| Formula | Space group | Functional | Highest Gamma-point phonon wavenumber of the calculated cell [cm-1] | Mixing enthalpy with respect to F-43m CdTe and F-43m ZnTe [meV/atom] |
|---|---|---|---|---|
| ordered Zn0.5Cd0.5Te | P-4m2 | PET-MAD-S 1.6 (machine-learned potential) | 172.3 | 10.09 |